First-principles data

| Formula | Symmetry | Case | Functional | Remark | Result | experiment |
|---|---|---|---|---|---|---|
| Cu4TiTe4 | I-42m | P substituting for Te, 1 in 16 | DFT-r2SCAN | - | a-axis length 5.910 Å; unit-cell parameter c 12.01 Å; mean dopant-site bond length (CN = 5) 2.304 Å; per-atom volume change ΔV/V0 -1.909 % | - |
| cubic chromium(III) nitride | - | - | DFT-PBEsol | not the ground state; doubtful: the k-mesh, or the interpolation on it, may be too coarse | a-axis length 4.058 Å | a = 4.15 Å (fcc) |